First-principles data

With r2SCAN+rVV10, we obtain for CoCp2 adsorbed on bare MgO(100) (coverage 0.71 per nm², intact) a shortest nonbonded distance from adsorbate C to surface Mg of 2.88 Å, a largest change in Co-C bond length on adsorption of -0.026 Å and a largest change in C-C bond length on adsorption of 0.012 Å.